First-principles data

1. La3AgGeS7 (P63): r2SCAN, of the electrons alone, at long wavelengths optical anisotropy Δn 0.007, refractive index n 2.591
2. triclinic Na5Mg3Sb2O10 (P1, #1): r2SCAN+U, of the electrons alone, at long wavelengths optical anisotropy Δn 0.132, refractive index n 1.851
3. tetragonal garnet calcium metagermanate: r2SCANh, of the electrons alone, at long wavelengths optical anisotropy Δn 0.001, refractive index n 1.813
4. Lu4Al2O9 (P21/c): r2SCAN0, of the electrons alone, at long wavelengths optical anisotropy Δn 0.029, refractive index n 1.796
5. orthorhombic Be2PN3 (Cmc21, #36): r2SCAN, of the electrons alone, at long wavelengths optical anisotropy Δn 0.050, refractive index n 2.084
6. tetragonal MgGa2SnAs4 (I-42m, #121): HSEsol, of the electrons alone, at long wavelengths optical anisotropy Δn 0.043, refractive index n 3.233
7. PaSbO5 (C2/c): HSE06, of the electrons alone, at long wavelengths optical anisotropy Δn 0.122, refractive index n 1.995
8. rhombohedral CdAlAsSe (R3m, #160): r2SCAN, of the electrons alone, at long wavelengths optical anisotropy Δn 0.072, refractive index n 2.730
9. Cd3PI3 (Pm): r2SCANh, of the electrons alone, at long wavelengths optical anisotropy Δn 0.061, refractive index n 2.207
10. MgGaF5 (P1): r2SCAN0, of the electrons alone, at long wavelengths optical anisotropy Δn 0.008, refractive index n 1.392
11. antifluorite disodium oxide: r2SCANh, of the electrons alone, at long wavelengths optical anisotropy Δn 0.000, refractive index n 1.642
12. trigonal dysprosium oxysulfide (P-3m1, #164): r2SCANh, of the electrons alone, at long wavelengths optical anisotropy Δn 0.006, refractive index n 2.145